adlayer of TiCp on Al-terminated γ-TiAl(110), slab cell with a surface area of 1.83 nm² by r2SCAN+rVV10//rev-vdW-DF2 (remark: not checked against measurements; the energy of spin polarization is rev-vdW-DF2's; the program warned about an electronic state; the slab's lower magnetic state isn't used) → mean formation energy per adsorbate (4.4 per nm², against Ti(s), CH4(g) and H2(g)) 4.92 eV
an adlayer of CN on Si-terminated hexagonal MoSi2(10-11), 1.07 nm² cell by r2SCAN+rVV10//rev-vdW-DF2 (remark: not checked against measurements; the surface itself rearranges; may be too high, as it was run without spin) → mean formation energy per adsorbate (0.9 per nm², against CH4(g), NH3(g) and H2(g)) 2.13 eV, mean formation energy per adsorbate (3.7 per nm², against CH4(g), NH3(g) and H2(g)) 2.39 eV, mean formation energy per adsorbate (5.6 per nm², against CH4(g), NH3(g) and H2(g)) 2.54 eV, mean formation energy per adsorbate (7.5 per nm², against CH4(g), NH3(g) and H2(g)) 2.59 eV, mean formation energy per adsorbate (8.4 per nm², against CH4(g), NH3(g) and H2(g)) 2.63 eV
N(CH3)2 adlayer on the Mo(110) surface, slab cell with a surface area of 1.12 nm² by optB88-vdW//rev-vdW-DF2 (remark: a forced packing, past saturation) → mean formation energy per adsorbate (6.2 per nm², against CH4(g), NH3(g) and H2(g)) 1.34 eV
an adlayer of atomic Cl on Ru(0001), 1.02 nm² cell by optB88-vdW//rev-vdW-DF2 → mean formation energy per adsorbate (8.8 per nm², against Cl2(g)) -2.19 eV, mean formation energy per adsorbate (10.8 per nm², against Cl2(g)) -1.92 eV, mean formation energy per adsorbate (11.8 per nm², against Cl2(g)) -1.83 eV